DFT results

When Ca2AsF (Pmmn) is calculated with r2SCAN meta-GGA, the formation energy is -2.43 eV per atom.
We ran AM05+U+SOC on H4CrO2Br2 (C2/m) and found that its largest spin moment on one atom is 3.817 μB and its largest orbital moment on one atom, in size is 0.006 μB.
When Sr2Mg2Ag4AlIn3 (Cm) is calculated with DFT (PBEsol), the formation energy is -0.28 eV per atom.
When NbS2 (R-3m) (at 1 GPa) is calculated with DFT-LDA, the lowest optical phonon at the zone centre (negative if imaginary) is 237.3 cm⁻¹.
When TiPt3 intermetallic (I4/mmm) (on the lattice of TiAl3) is calculated with DFT (PBEsol), the theoretical band gap is 0.00 eV.
When NaLa2RbTe4 (sodium lanthanum rubidium telluride) (P2/m) is calculated with r2SCAN meta-GGA, the volume is 38.7 Å³ per atom.
We ran HISS+SOC on Pb5S4Se (R-3m) and found that its theoretical band gap is 0.36 eV.
We ran optB88-vdW on Cd3ZnS2Te2 (Pmm2) and found that its lowest optical phonon at the zone centre (negative if imaginary) is 23.21 cm⁻¹.
When Cd3HgSe4 (cadmium mercury selenide) (R3m) (on the lattice of Cd3HgS4) is calculated with DD-r2SCANH, the theoretical smallest direct gap is 1.340 eV.
We ran DFT (PBEsol) on HfTa3Si2 (Fmm2) and found that its formation energy is -0.64 eV per atom.
We ran DFT (PBEsol) on Pt3Cd intermetallic (Pm-3m) (remark: doubtful) and found that its density of states within about 0.2 eV of the Fermi level is 0.975 states/eV per atom and its mean Fermi velocity is 3.999 10⁵ m/s.
When Pd4Au (C2/m) is calculated with r2SCAN meta-GGA, the volume is 15.4 Å³ per atom.
When LiCuS (F-43m) is calculated with DFT-LDA, the theoretical smallest direct gap is 0.755 eV.
When Ba4ZnCd intermetallic (Cmmm) (-3% biaxial strain in the (001) plane) is calculated with DFT (PBEsol), the lowest optical phonon at the zone centre (negative if imaginary) is 38.18 cm⁻¹.
We ran vdW-DF-cx on Na2BF5 (I41/amd) and found that its volume is 13.9 Å³ per atom.
We ran DFT (PBEsol) on CaPd2Sn intermetallic (R-3m) and found that its elastic Debye temperature is 243.6 K.
When NiSnO3 (R-3) is calculated with DFT (PBEsol), the largest spin moment on one atom is 1.569 μB.
We ran GLLB-SC on rutile SnO2 (P42/mnm) (at 5 GPa) and found that its hole mass (harmonic mean over directions) is 1.872 m_e.
We ran PBEsol+DMFT on Ti3Co2Cu intermetallic (P4/mmm) (-1.5% biaxial strain in the (001) plane) and found that its largest lasting moment of a d shell in the paramagnet is 0.423 μB, its largest instantaneous moment of a d shell is 1.657 μB and its mass enhancement of the quasiparticles is 1.482.
When SrCa3Ga2 intermetallic (P4mm) is calculated with HSE06 hybrid DFT, the theoretical band gap is 0.00 eV.
We ran r2SCAN+rVV10 on α-SnSe (Pnma) (-1.6% uniaxial strain along [100]) and found that its longest distance from Se to its first shell of neighbours is 2.765 Å and its mean transverse strain is 0.438 %.
When Hf2Mo intermetallic (I4/mmm) (on the lattice of Ti2Mo) is calculated with r2SCAN meta-GGA, the density of states within about 0.2 eV of the Fermi level is 1.210 states/eV per atom and the mean Fermi velocity is 3.929 10⁵ m/s.
When KAgCdSeS (P-1) is calculated with DFT (PBEsol), the theoretical band gap is 1.72 eV.
We ran SevenNet-0+D3(BJ) (machine-learned potential) on KAuO2 (C2/m) and found that its bulk modulus is 47 GPa.